1. Mo₂Se₃Te (P3m1), -0.5% biaxial strain in the (0001) plane: PBE+D3(BJ) lowest zone-center optical phonon frequency (negative if imaginary) 30.80 cm-1
2. B1 NaI, -4.5% uniaxial strain along [111]: PBE+D3 lowest zone-center optical phonon frequency (negative if imaginary) 124.8 cm-1
3. SnGeO₄ (Cmmm), +1.5% shear strain between [100] and [001]: GGA-PBEsol lowest zone-center optical phonon frequency (negative if imaginary) 114.2 cm-1
4. double perovskite Sr₂VMoO₆: SevenNet-l3i5 (machine-learned potential) (remark: not the ground state) lowest zone-center optical phonon frequency (negative if imaginary) -246.7 cm-1
5. VMo₂NiSi₂ (Pmma): SevenNet-0 (machine-learned potential) lowest zone-center optical phonon frequency (negative if imaginary) 64.58 cm-1
6. Zn₄Si₃GeN₈ (P1): SevenNet-0+D3(BJ) (machine-learned potential) lowest zone-center optical phonon frequency (negative if imaginary) 132.8 cm-1
7. Mg2AsI (R3m): PET-OMAD-S (machine-learned potential) lowest zone-center optical phonon frequency (negative if imaginary) 40.49 cm-1
8. CrFeHgZn (P4mm): SevenNet-0 (machine-learned potential) (remark: not the ground state) lowest zone-center optical phonon frequency (negative if imaginary) 85.28 cm-1
9. CsCl-type PdIn, -1.5% uniaxial strain along [001], other dimensions held: PET-MAD-S 1.6 (machine-learned potential) lowest zone-center optical phonon frequency (negative if imaginary) 137.6 cm-1
10. AuInSe₂ (P3m1): GGA-PBE lowest zone-center optical phonon frequency (negative if imaginary) 24.92 cm-1
11. Hg₂Cd₅S₆Te (R3m): PET-OMat-S (machine-learned potential) lowest zone-center optical phonon frequency (negative if imaginary) 18.96 cm-1
12. Cu2InGaO4 (P-3m1), +2.4% biaxial strain in the (0001) plane, other dimensions held: MACE-MPA-0 (machine-learned potential) lowest zone-center optical phonon frequency (negative if imaginary) 40.28 cm-1
13. YAlO3 (R-3c): GGA-PBEsol (remark: doubtful) lowest zone-center optical phonon frequency (negative if imaginary) 12.58 cm-1
14. Ca₂In₂O₅ (Ima2): GGA-PBE lowest zone-center optical phonon frequency (negative if imaginary) 35.20 cm-1
15. BAlNP (R3m), +2% biaxial strain in the (0001) plane: GGA-PBEsol lowest zone-center optical phonon frequency (negative if imaginary) 194.1 cm-1, mean high-frequency relative permittivity 7.322
16. NaSnP (P6₃mc), +3% biaxial strain in the (10-10) plane, other dimensions held: GGA-PBE lowest zone-center optical phonon frequency (negative if imaginary) 22.78 cm-1
17. SnGeTe2 (R-3m), +3.6% biaxial strain in the (0001) plane, other dimensions held: MACE-MPA-0 (machine-learned potential) lowest zone-center optical phonon frequency (negative if imaginary) -78.38 cm-1
18. MgCdS₂ (R3m), -1% biaxial strain in the (0001) plane: RPBE lowest zone-center optical phonon frequency (negative if imaginary) 63.80 cm-1
19. trigonal Se, at 4 GPa: PBE+D3 lowest zone-center optical phonon frequency (negative if imaginary) 143.0 cm-1
20. W₂MoSi₆ (C222): PET-OMAD-S (machine-learned potential) lowest zone-center optical phonon frequency (negative if imaginary) 146.0 cm-1
21. GeS₂ (Pa3̄), on the lattice of SnS2: GGA-PBE lowest zone-center optical phonon frequency (negative if imaginary) -75.74 cm-1
22. WMoS₂Se₂ (P6̄m2), -0.75% uniaxial strain along [1-100]: PBE+D3(BJ) lowest zone-center optical phonon frequency (negative if imaginary) 29.53 cm-1
23. ScTeCl, sheet, +2.4% uniaxial strain in its plane, at right angles to a shortest lattice vector: DFT-LDA lowest zone-center optical phonon frequency (negative if imaginary) 28.29 cm-1
24. LiTaO3 (P21/c): GGA-PBEsol lowest zone-center optical phonon frequency (negative if imaginary) 58.78 cm-1